DFT results

vdW-DF2 run on Ti5Al2C3 (#166), zinc substitutional on aluminum, substituted fraction x = 1/8 (remark: doubtful: it includes the strain energy of another functional's geometry) finished: substitutional energy = 0.70 eV
SevenNet-l3i5 (machine-learned potential) run on Hf3Te2 (#139), scandium substitutional on hafnium (10-fold site), substituted fraction x = 1/15 (remark: doubtful: it includes the strain energy of another functional's geometry) finished: substitutional energy = 0.14 eV
DFT-PBEsol run on CdCr2S4 (I41/amd), Al substituting for Cd, 1 in 4 finished: substitutional energy = -0.62 eV
hybrid DFT (HSE06) run on discandium carbide (#164), gold substitutional on scandium, substituted fraction x = 1/18 (remark: doubtful: it includes the strain energy of another functional's geometry) finished: substitutional energy = 1.23 eV
AM05 run on ZrPt6Sn (#123), tungsten substitutional on zirconium, substituted fraction x = 1/4 (remark: doubtful: it includes the strain energy of another functional's geometry) finished: substitutional energy = 3.87 eV
SOGGA run on BaMg2Ga6 (Immm), La substituting for Ba, 1 in 4 (remark: doubtful: it includes the strain energy of another functional's geometry) finished: substitutional energy = -0.28 eV
hybrid DFT (HSE06) run on Ta5Mo3 (#12), zirconium substitutional on tantalum (site 3 of 3), substituted fraction x = 1/15 finished: substitutional energy = 0.76 eV
PET-OMAD-S (machine-learned potential) run on Cu2HgSiSTe3 (#8), bismuth substitutional on mercury, substituted fraction x = 1/4 finished: substitutional energy = 0.63 eV
DFT (r2SCAN) run on TaRhSi (#62), vanadium substitutional on tantalum, substituted fraction x = 1/8 finished: substitutional energy = 0.61 eV
DFT (r2SCAN) run on La2Cu9Mn3P7 (#174), arsenic substitutional on phosphorus (next to 3 Cu and 6 Mn), substituted fraction x = 1/14 (remark: not the ground state) finished: substitutional energy = 0.33 eV
r²SCAN+SOC run on HfNiGa (#189), lithium substitutional on gallium, substituted fraction x = 1/9 (remark: doubtful: it includes the strain energy of another functional's geometry) finished: substitutional energy = 1.65 eV
DFT-PBEsol run on Zr3C2S (#194), nitrogen substitutional on carbon, substituted fraction x = 1/16 finished: substitutional energy = -1.62 eV
DFT (r2SCAN) run on CsNaTiO3 (#63), bromine substitutional on oxygen (6-fold site), substituted fraction x = 1/24 finished: substitutional energy = 3.72 eV
AM05 run on chalcopyrite ZnSiAs2 (I-42d), Au substituting for Zn, 1 in 16 (remark: doubtful: it includes the strain energy of another functional's geometry) finished: substitutional energy = 1.33 eV
optB88-vdW run on Ti5In3 (#65), tin substitutional on indium (next to 4 In and 8 Ti), substituted fraction x = 1/12 (remark: doubtful: it includes the strain energy of another functional's geometry) finished: substitutional energy = -0.19 eV
DFT (r2SCAN) run on MgZn7S5Se3 (#8), bromine substitutional on sulfur (site 3 of 5), substituted fraction x = 1/10 finished: substitutional energy = 2.18 eV
hybrid DFT (HSE06) run on indium monosulfide (#58), calcium substitutional on indium, substituted fraction x = 1/16 finished: substitutional energy = -1.05 eV
BEEF-vdW run on Mg2SeTe (Cm), Sb substituting for Se (site 2 of 2), 1 in 12 (remark: doubtful: it includes the strain energy of another functional's geometry) finished: substitutional energy = 3.09 eV
DFT-PBEsol run on Sr2CaAu (Cmcm), Na substituting for Ca, 1 in 6 finished: substitutional energy = 0.36 eV
PET-OMat-S (machine-learned potential) run on ZrTeS4, Sb substituting for Te in a sheet, 1 in 6 finished: substitutional energy = -0.67 eV
LAK run on ZrNbV4 (#216), scandium substitutional on zirconium, substituted fraction x = 1/4 (remark: doubtful: it includes the strain energy of another functional's geometry) finished: substitutional energy = 0.81 eV
DFT (r2SCAN) run on TlIn4I5 (#12), mercury substitutional on indium (site 2 of 2), substituted fraction x = 1/12 finished: substitutional energy = 1.07 eV
hybrid DFT (HSE06) run on Ga6Al2NP7 (#160), sulfur substitutional on phosphorus (site 3 of 7), substituted fraction x = 1/21 finished: substitutional energy = 0.32 eV
hybrid DFT (HSE06) run on LaPtPdIn (#160), cadmium substitutional on indium, substituted fraction x = 1/8 (remark: doubtful: it includes the strain energy of another functional's geometry) finished: substitutional energy = 0.46 eV